r²SCAN+U gives tetragonal RuTiO4 in I4_1md a shear modulus of 106 GPa and a Young's modulus of 279 GPa.
r²SCAN predicts that tetragonal Co2O5P in P4_122 has a largest atomic moment of 2.77 μB, a magnetisation of 0.00 T and a lead of parallel spins over the best other order of -125 meV per magnetic atom.
r²SCAN+rVV10 predicts that triclinic MoSnAu2S6 in P1 has a formation energy of -0.45 eV per atom.
r²SCAN predicts that Zr2Bi in I4/mmm has a volume of 23.9 Å³ per atom.